Computed values

N on O's site next to N on O's site in rutile SnO2 (space group P42/mnm) (charge -1, spin 1/2, about Cs symmetry, nucleus: N with 3 Sn at 2.01 to 2.02 Å, part of the defect, 3.32 Å from the atom with the most spin) was studied in r²SCAN on HSE06 geometries (remark: in a test radical the isotropic part was over 25% off the all-electron value), where its isotropic part of the nitrogen-14 hyperfine tensor equals 6.26 MHz and its axial part b of the ¹⁴N hyperfine interaction (A∥ = a_iso + 2b) equals 4.46 MHz.

The etch step (*Ge)GeCl3 → *GeCl + GeCl2(g) (GeCl2 leaving; once the site has reacted with 2 HCl) on (2×1)-reconstructed Ge(100) surface with each dimer atom capped by a single H (computational cell spanning 1.28 nm² in the surface plane) was studied in transition-state theory on HSE06-D3(BJ)//r²SCAN+rVV10 with a ωB97M-V cluster correction (remark: r2SCAN+rVV10 missed its lab check on barriers; the products lie above the transition state), where its log10 of the barrier-crossing rate constant in s⁻¹ at 25 °C equals -1.1, its log10 of the barrier-crossing rate constant in s⁻¹ at 250 °C equals 5.1 and its log10 of the barrier-crossing rate constant in s⁻¹ at 600 °C equals 8.5.

Within r²SCAN on rescaled PBEsol geometries, a free-standing 1.1 nm thick (110) film of Co (space group Fm-3m) (9 atomic layers, 300 K, current along [001]) (remark: not checked against measurements; a lower magnetic state may have been missed) is found to have a Sharvin conductance per unit width of 16.7 G₀/nm, a specific ballistic conductance Gb/A of 1.16 ×10¹⁵ S/m², a conductance per unit cross section relative to bulk in the ballistic limit of 0.920, a conductivity relative to bulk at the same constant relaxation time of 0.751 and a majority-spin fraction of the ballistic conductance of 42 %.

A Co dopant on an Al site in alpha-Al2O3 (charge -1, spin 3/2, about C3 symmetry, nucleus: Al with 6 O at 1.86 to 1.98 Å, 3.44 Å from the atom with the most spin, mean of 3 alike) was studied in HSE06, where its ²⁷Al quadrupolar coupling constant equals -4.42 MHz, its EFG asymmetry parameter η equals 0.38 and its Voronoi atomic spin population ρ equals 0.001 electrons.

Within r²SCAN ΔSCF on r²SCAN+rVV10 geometries, a Cl atom (in AlCl2; bonded to Al; one of 2 alike) of the adsorbed product of the step N-H* + AlCl3 → N-AlCl2* + HCl on α-cristobalite SiO2(101) with 4.9 NH2 per nm² (coverage 0.61 per nm²) (remark: not checked against measurements; one of several forms of this termination; the surface is metastable, as it has a lower form; the product may have lower forms) is found to have a ΔBE(Cl 2p3/2) vs. Cl bonded to Al in AlCl3(g) of -3.06 eV, an initial-state contribution to the Cl 2p3/2 core-level shift relative to Cl bonded to Al in gas-phase AlCl3 of -2.31 eV and a core-hole screening part of the Cl 2p3/2 CLS relative to Cl bonded to Al in an isolated AlCl3 molecule of -0.75 eV.

interstitial H near the interface of orthorhombic HfO2(100) on amorphous SiO2 (1.9 Å into the amorphous SiO2 from interface 1, bonded to 1 O at charge +1, bonded to 1 Si at charge -1) was studied in HSE06 (remark: one site in one model; a metastable level; the H stays a proton, with its electrons on the stack's own atoms; its depth differs with its charge; this method missed its lab check; includes rebonding), where its vertical 0 → -1 transition level above the valence band maximum of orthorhombic HfO2 equals 6.04 eV, its structural relaxation energy after vertical charging, q = 0 to q = -1 equals 3.49 eV and its configuration coordinate displacement ΔQ for the 0/-1 transition equals 9.7 amu^½ Å.

A Zn atom (bonded to 4 O; 2.69 Å from the defect) at interstitial H (charge +1; as a hydroxyl; nearest metals Zn at 2.4 Å, Zn at 2.5 Å, Zn at 2.6 Å, Zn at 2.7 Å and In at 2.7 Å) in amorphous ternary oxide containing indium and zinc in a mole ratio of 1 to 2 was studied in r2SCAN (remark: not checked against measurements; a learned potential made the glass; without the cell's charged background, about 0.2 eV higher per unit of positive charge; with the core hole its sign may differ), where its initial-state ΔBE(Zn 1s) vs. the Zn mean in the defect-free film equals 0.01 eV and its initial-state contribution to the Zn 1s binding energy shift, referenced to the same atom with no defect present equals 0.13 eV.

An F atom (in C4F5; bonded to C; one of 4 alike) of reacted hexafluorobutadiene (split into C4F5 (on Ti) and F (on Ti)) on clean TiN(100) (θ = 0.86 nm⁻²) was studied in PBEsol ΔSCF on r²SCAN+rVV10 geometries (remark: not checked against measurements; other products may be lower; the hole is probably overscreened in this small cell; a charge-transfer final state, so the main line may lie higher), where its EB(F 1s) plus adsorbate-free surface work function, minus EB of F bonded to C in gaseous C4F6 (F–C 1.31 Å) equals -3.33 eV.

a short-circuited TiN(111)/Al0.67Sc0.33N(0001)/TiN(111) capacitor with a wurtzite film and Ti-terminated electrodes (8 cation planes thick, ordered alloy with zigzag chains of the rarer cation, rock-salt TiN strained to fit the film, abrupt single-domain model, with 1/3 N removed and 1/3 O added for each outermost cation at its top interface, polarized toward the top interface, planes counted from the interface that the polarization points away from) was studied in r²SCAN+rVV10 (remark: not checked against measurements; the electrode is strained by up to 5.6%), where its out-of-plane polar shift between the cation and anion sublattices at cation layer 7 equals 0.50 angstrom.

A Sn dopant on a Ge site neighboring a vacant Si site in zinc-blende SiGe (alloy with ordered site occupancies, energetically preferred defect structure taken separately for each charge) was studied in r2SCAN (remark: not checked against measurements), where its lowest diagonal component of the elastic dipole tensor in its principal axes, for charge state -2 and a Fermi level at the valence band edge (positive if it swells the crystal) equals -21.2 eV, its elastic dipole P_mid (intermediate eigenvalue, positive for outward expansion of the crystal), charge -2, EF = VBM equals 1.3 eV and its largest elastic dipole eigenvalue at charge -2, Fermi energy at the valence-band maximum (positive if the lattice expands) equals 1.3 eV.

A Cl dopant on an O site neighboring a Zn dopant on a Ga site in monoclinic Ga2O3 (charge +1, spin 1/2, on the Ga site with 4 O at a mean 1.84 Å and the O site with 3 Ga at a mean 1.91 Å, about C1 symmetry, nucleus: Ga with 4 O at 1.81 to 1.89 Å, 3.26 Å from the atom with the most spin) was studied in DD-PBE0 on HSE06 geometries (remark: the isotropic part lacks core polarization), where its Fermi contact term for ⁶⁹Ga equals -34.5 MHz and its b(⁶⁹Ga) (axial hf term, A∥ = a + 2b) equals -0.53 MHz.

Within RPBE, regular In–O bond, near-interface, Al2O3 on In0.5Ga0.5As(001) with cation termination (0.5 Å into the amorphous Al2O3 from interface 1, the upper cation-terminated (001) face of In0.5Ga0.5As against Al2O3, total charge 0, reaction: among the atoms of In-O + H2, a step that breaks As-In, As-In, Ga-O, In-O and H-H and forms In-O, In-O, Ga-H and O-H) (remark: one path at one site in one model; not checked against measurements) is found to have an EIS − E(site⁰) − E(H2, gas) of 0.85 eV.

Within RPBE on rescaled r²SCAN geometries, an isolated 5.38 nm thick (001) slab of Al-Zr compound Al3Zr (space group I4/mmm) (37-atomic-layer D023 slab, both terminations Al, each cut 2.14 Å above the adjacent Al/Zr layer below it, 300 K, in-plane current along [010]) (remark: not checked against measurements) is found to have a Sharvin conductance per unit width with EF shifted by -0.2 eV of 27.5 G₀/nm, a Sharvin conductance per unit width with EF shifted by -0.1 eV of 29.7 G₀/nm, a Sharvin conductance per unit width with EF shifted by +0.1 eV of 31.4 G₀/nm and a Sharvin conductance per unit width with EF shifted by +0.2 eV of 32.5 G₀/nm.

Hf on Al's site next to Mg on Al's site in wurtzite AlN (space group P63mc) (charge +1, spin 1/2, about Cs symmetry, nucleus: Al with 4 N at 1.87 to 1.91 Å, 1.91 Å from the atom with the most spin) was studied in r²SCAN on HSE06 geometries (remark: the isotropic part lacks core polarization), where its isotropic hyperfine parameter a for ²⁷Al equals -23.4 MHz and its axial part b of the aluminum-27 hyperfine interaction (A∥ = A_iso + 2b) equals 0.75 MHz.

Within rev-vdW-DF2, CH3CH(CH3)NC(CH3)N* → CH3CH(CH3)NCCH3* + N* on θ-CuAl2(101) (Al/Cu-terminated) (remark: not checked against measurements; the surface itself rearranges) is found to have a surface reaction energy ΔE, each adsorbate in its own cell of -0.06 eV.

A Ga atom (bonded to 4 O; 2.97 Å from the defect) at an O vacancy (charge 0; the missing O was bonded to 2 Ga and 1 Zn; nearest metals Ga at 1.6 Å, Ga at 1.9 Å, Zn at 2.6 Å, Ga at 3.0 Å and Ga at 3.1 Å) in amorphous InGaZnO_x (In/Ga/Zn molar ratio 1/2/1) was studied in r2SCAN (remark: not checked against measurements; a learned potential made the glass; with the core hole its sign may differ), where its initial-state ΔBE(Ga 1s) vs. the Ga mean in the defect-free film equals 0.11 eV and its initial-state contribution to the Ga 1s binding energy shift, referenced to the same atom with no defect present equals 0.03 eV.

Within PBEsol on HSE06 geometries, a F dopant on an O site neighboring a Nb dopant on a Hf site in monoclinic HfO2 (space group P2_1/c) (charge 0, spin 1, on the O site with 3 Hf at a mean 2.08 Å, about C1 symmetry, nucleus: F with 2 Hf at 2.12 to 2.23 Å and 1 Nb at 2.22 Å, part of the defect, 2.22 Å from the atom with the most spin) is found to have a Voronoi atomic spin population ρ of 0.061 electrons.

the reaction Ni(iPr-amd)2* → Ni(iPr-amd)* + iPr-amd* on Al/Ni-terminated NiAl(110) precovered with 12.2 Al per nm² (1.64 nm² cell, iPr-amd: N,N'-diisopropylacetamidinate) was studied in rev-vdW-DF2 (remark: this method missed its lab check on clean surfaces' barriers; the saddle has no imaginary mode on a rigid slab; the surface itself rearranges; the clean surface was searched harder than the layer; it binds differently on the clean surface), where its ΔETS relative to the clean surface (gas-phase reference for both) equals -1.38 eV.

Zr/Ru(0001) (single adatom, 1 ML H in fcc hollows) was studied in r²SCAN+rVV10 (remark: this method missed its lab check on barriers; it may sink or react before it hops), where its minimum activation energy for surface diffusion by hopping equals 0.609 eV.

Within HSE06//r²SCAN+rVV10, the reaction HCl(g) → Cl(surface) + 1/2 H2(g) on Cl adsorbed on clean diamond C(100)-2×1 with unbuckled dimers, 7.9 atoms/nm² (simulation cell with a 1.01 nm² cross-section parallel to the surface) (remark: r2SCAN+rVV10 missed its lab check on metals; r2SCAN+rVV10's magnetism here may be an artefact) is found to have a mean energy of reaction for building up this coverage from zero of -0.95 eV.

Within r²SCAN with semicore states, an O atom (bonded to 2 In and 1 Ga at 1.90 to 2.20 Å) in amorphous In-Ga-Zn oxide (In:Ga:Zn = 3:2:1) (defect-free, quenched sample 7) (remark: such values missed their lab check; a learned potential made the glass; the sign means little, as η is near 1) is found to have a ¹⁷O quadrupole coupling C_Q (eQV_zz/h) of 5.16 MHz.

Within r²SCAN ΔSCF on r²SCAN+rVV10 geometries, a C atom (in C8H8O2Ru; bonded to H, 2 C and Ru; one of 4 alike) of reacted tricarbonyl(1,3-cyclohexadiene)ruthenium (split into C8H8O2Ru (on Cu) and CO (on Cu)) on clean (111) surface of copper (θ = 1.14 nm⁻²) (remark: not checked against measurements; other products may be lower) is found to have a core-level C 1s binding-energy shift (relative to C bonded to H, 2 C and Ru in gaseous Ru(chd)(CO)3, a mean over 4 such atoms, after adding the adsorbate-free surface's work function) of -1.76 eV, an initial-state part of the C 1s shift (relative to C bonded to H, 2 C and Ru in gaseous Ru(chd)(CO)3, a mean over 4 such atoms, after adding the adsorbate-free surface's work function) of 0.57 eV and a final-state (screening) part of the C 1s shift (relative to C bonded to H, 2 C and Ru in gaseous Ru(chd)(CO)3, a mean over 4 such atoms, after adding the adsorbate-free surface's work function) of -2.33 eV.

Pca2₁ HfO2 with Ba on 3.12% and Ta on 6.25% of the cation sites (no applied stress, random alloy modelled by one Hf29Ta2BaO64 SQS, single-domain, axis convention: 1 the longest axis, 3 parallel to P on the fluorite-referenced branch) was studied in HSE06 (remark: not checked against measurements), where its second-order elastic constant C44 equals 93 GPa, its second-order elastic constant C55 equals 84 GPa and its second-order elastic constant C66 equals 126 GPa.

an interstitial Ge atom in sp²-bonded a-BN (EF halfway between the valence and conduction band edges) was studied in DD-PBE0 on r²SCAN geometries (remark: not checked against measurements; the glass is a bond-switching model; no lower charge was tried; the guest binds to a flaw of the glass in some cells), where its minimum-energy charge state q equals 0.00 e.

An added P atom (bonded to 3 Si at 2.24 to 2.30 Å; 0.9 Å into the Si from the interface) at a Si dangling bond (backed by three Si, a model of the Pb1 centre) with P in place of the Si (charge 0; 0.9 Å into the Si from the interface) in a stack of Si4O5N2-covered Si(001) was studied in HSE06 (remark: one small model of the interface), where its ground-state intrinsic atomic orbital charge q_IAO of P equals -0.28 e.

The reaction BCl3 → BCl2* + Cl* (dissociative adsorption) on bare wurtzite ZnO(10-10) (calculated in a cell of 1.34 square nanometers) was studied in HSE06-D3(BJ)//r²SCAN+rVV10 (remark: r2SCAN+rVV10 missed its lab check on barriers), where its E_act (adsorbed reactants → TS) equals 0.07 eV, its energy of the activated complex with the isolated reactants taken as zero equals -2.67 eV and its activation energy of the backward reaction equals 0.37 eV.

a single Co adatom on Mo(110) with Cu in a quarter of its top layer was studied in r²SCAN+rVV10 (remark: functionals disagree on its spin; the added element's arrangement is assumed), where its energy change for site exchange with a surface atom equals -0.445 eV.

Within RPBE//rev-vdW-DF2, the elementary step CCHCHCO* + * → CHCHC* + CO* on Ir(100) (remark: not checked against measurements) is found to have a surface reaction energy ΔE, each adsorbate in its own cell of -0.80 eV.

Within optB86b-vdW on r²SCAN geometries, interstitial Ni in Pd2Si (space group P-62m) (remark: not checked against measurements; it pushes an atom of Pd off its site) is found to have a heat of solution of Ni from bulk nickel of 0.50 eV.

Within RPBE ΔSCF on r²SCAN+rVV10 geometries, an O atom (in C3H7O; bonded to C, and to 3 Ta of the surface) of reacted iPrOH (split into C3H7O (on Ta) and H (on Ta)) on clean (110) surface of tantalum (θ = 0.81 nm⁻²) (remark: other products may be lower) is found to have an O 1s binding energy (referenced to the Fermi level, calibrated to one measured line) of 532.18 eV.

P at an interstitial site in cubic CdTe was studied in DD-RSH-CAM (remark: a lower state may be missing; spin-orbit coupling matters here, and is left out; a charge may not be stable; this method missed its lab check), where its transition level ε(3+/+) measured from the VBM equals 0.17 eV, its transition level ε(3+/+) measured down from the CBM equals 1.79 eV, its transition level ε(+/0) measured from the VBM equals 1.11 eV, its donor ionization energy (+/0) equals 0.85 eV, its acceptor ionization energy (0/-) equals 1.28 eV and its transition level ε(0/-) measured down from the CBM equals 0.68 eV.

the reaction CHCHCC* → C2H2* + C2* on Co/Si-terminated CoSi2(110) was studied in harmonic transition-state theory on r²SCAN+rVV10//rev-vdW-DF2 (remark: the same calculation in rev-vdW-DF2 missed its lab check on barriers), where its lg(k_fwd/s⁻¹) at 200 °C equals 2.4, its lg(k_fwd/s⁻¹) at 300 °C equals 4.3, its lg(k_fwd/s⁻¹) at 400 °C equals 5.7 and its 300 °C reverse rate constant per site at unit coverages, log10(k/s⁻¹) equals 3.2.